Computed values

At the r2SCAN+D3(BJ) level, trigonal tellurium (space group P3121) (-0.8% biaxial strain parallel to (0001)) shows an elastic strain energy of 0.448 meV per atom and an avg. in-plane stress (+ = tension) of -0.215 GPa.
According to revTPSS, Cu2TeSe (space group P-6m2) has a N(E) within ~0.2 eV of E_F of 0.570 states/eV per atom and an average band velocity magnitude at E_F of 6.167 10⁵ m/s.